Calculated properties

r²SCAN gives an In atom (bonded to 4 O; to 5 O without the defect; 2.28 Å from the defect) at an O vacancy (charge 0; the missing O was bonded to 2 In and 2 Zn; nearest metals Zn at 1.5 Å, In at 1.9 Å, In at 2.3 Å, Zn at 2.3 Å and Zn at 3.5 Å) in a-InGaZnO (In:Ga:Zn = 3:1:1) (remark: not checked against measurements; a learned potential made the glass; it may ionize in a larger cell; with the core hole its sign may differ) an In 1s XPS binding energy shift (initial-state approximation) referenced to the mean of all In sites in the defect-free film of 0.49 eV and an initial-state chemical shift of the In 1s XPS binding energy from the same atom's defect-free value of 0.33 eV.
r²SCAN predicts that an In atom (bonded to 5 O and 1 H; to 6 O without the defect; 2.08 Å from the defect) at an O vacancy with one H 3.3 Å away (charge -1; as H on metal; the missing O was bonded to 3 In and 1 Zn; the metals nearest to the vacant site are In at 1.7 Å, In at 2.1 Å, In at 2.5 Å, In at 2.7 Å and Zn at 3.7 Å) in a-InGaZnO (In:Ga:Zn = 3:1:2) (remark: not checked against measurements; a learned potential made the glass; it may ionize in a larger cell; metals trap two of the electrons, and in HSE06 such forms are almost never as stable as charge +1; without the cell's charged background, about 0.2 eV higher per unit of positive charge; with the core hole its sign may differ) has an In 1s XPS binding energy shift (initial-state approximation) referenced to the mean of all In sites in the defect-free film of -0.13 eV and an initial-state chemical shift of the In 1s XPS binding energy from the same atom's defect-free value of 0.25 eV.
r²SCAN gives an In atom (bonded to 5 O and 1 H; to 6 O without the defect; 2.09 Å from the defect) at interstitial H (charge -1; as H on metal; nearest metals In at 1.7 Å, In at 2.1 Å, In at 2.9 Å, Ga at 3.0 Å and In at 3.6 Å) in amorphous In-Ga mixed oxide with a molar In-to-Ga ratio of 3:1 (remark: not checked against measurements; a learned potential made the glass; usually not the lowest form at this charge; includes a lasting rearrangement of the glass; without the cell's charged background, about 0.2 eV higher per unit of positive charge; with the core hole its sign may differ) an In 1s XPS binding energy shift (initial-state approximation) referenced to the mean of all In sites in the defect-free film of -0.07 eV and an initial-state chemical shift of the In 1s XPS binding energy from the same atom's defect-free value of 0.05 eV.
r²SCAN predicts that an In atom (neighbours O at 2.08, 2.08, 2.12, 2.16 and 2.23 Å; nearest metal Ga at 3.08 Å; 2.07 Å from the defect) at an O vacancy (charge +2; the missing O was bonded to 2 In and 1 Ga; nearest metals In at 2.1 Å, In at 2.4 Å, Ga at 2.8 Å, Ga at 3.1 Å and Zn at 3.3 Å) in amorphous In-Ga-Zn oxide (In:Ga:Zn = 2:3:1) (remark: not checked against measurements; a learned potential made the glass; includes a lasting rearrangement of the glass; without the cell's charged background, about 0.2 eV higher per unit of positive charge; with the core hole its sign may differ) has an In 1s XPS binding energy shift (initial-state approximation) referenced to the mean of all In sites in the defect-free film of 0.16 eV and an initial-state chemical shift of the In 1s XPS binding energy from the same atom's defect-free value of 0.53 eV.